DFT results

Compound & Symmetry & Method & Remark & Formation energy [eV/atom] & expt. \\
\hline
ordered Ba$_{0.8}$Ca$_{0.2}$S & R-3m & r2SCAN+SOC & doubtful: it includes the strain energy of another functional's geometry & -2.42 & - \\
CaBe2P2 & P-3m1 & PBEsol & - & -0.77 & - \\
InTl$_2$K$_3$I$_6$ & Cm & HSE06 & - & -1.19 & - \\
Zn$_3$Mo & P4/mmm & SevenNet-0 (machine-learned potential) & - & -0.03 & - \\
AlGa$_2$Ir$_3$ & P4/mmm & AM05 & - & -0.59 & - \\
ordered TaSi$_{0.5}$Ge$_{0.5}$ & Cmmm & PET-OMat-S (machine-learned potential) & - & -0.13 & - \\
ZrBi$_2$O$_5$ & Cmc2$_1$ & PBEsol & - & -1.99 & - \\
WTaNb2C2 & P3m1 & HSE06 & doubtful: it includes the strain energy of another functional's geometry & -0.55 & - \\
SnZnAuRu & F-43m & PBEsol & - & 0.08 & - \\
mercury indium selenide (HgIn$_2$Se$_4$) & P-42m & HSE06 & - & -0.58 & - \\
Bi$_2$Pb$_2$STe$_4$ & R3m & LDA & doubtful: it includes the strain energy of another functional's geometry & -0.25 & - \\
Al$_3$Ta$_2$ & C2/m & MS-PBEl & - & -0.22 & Al3Ta2 (phase not stated): formation enthalpy = -94.6 kJ/mol (298 K, Knudsen effusion mass spectrometry) \\
SnCSi$_6$ & Pmm2 & PET-OMat-S (machine-learned potential) & - & 0.25 & - \\
Al1 Li1 Se2 & P-3m1, trigonal & AM05 & - & -1.01 & - \\
ordered Hf$_{0.5}$Ti$_{0.5}$GaSb & Imma & r2SCAN & - & -0.34 & - \\
Bi$_3$Hf$_4$Zn$_4$Sb & I4mm & r2SCAN & - & -0.25 & - \\
PtSnTiS$_6$ & P3m1 & r2SCAN & doubtful: it includes the strain energy of another functional's geometry & -0.82 & - \\
LuAuO2 & R-3m & MACE-MPA-0 (machine-learned potential) & - & -2.44 & - \\
ZnCuLa$_2$N & P4/mmm & HSE06 & - & -0.53 & - \\
TaHfSi & Ima2 & HSE06 & - & -0.72 & - \\
Hg$_3$La$_2$Ba & P4/mmm & HSE06 & - & -0.58 & - \\
GaCo$_2$Zn & Fm-3m & TPSS & - & -0.22 & - \\
CdAu$_2$I$_4$ & P-42m & HSE06 & - & -0.40 & - \\
Hf2Al & P-62m & r2SCAN+rVV10 & - & -0.22 & - \\